Simulation summary

Q: What does r2SCAN give for TiNbB2 (titanium niobium boride) (space group Amm2, #38)?
A: The near-Fermi-level density of states (DOS, window half-width ≈ 0.4 eV) is 0.377 states/eV per atom.

Q: What does r2SCAN give for ordered Ge0.5Si4.5C (space group P1, #1)?
A: The near-Fermi-level density of states (DOS, window half-width ≈ 0.4 eV) is 0.087 states/eV per atom.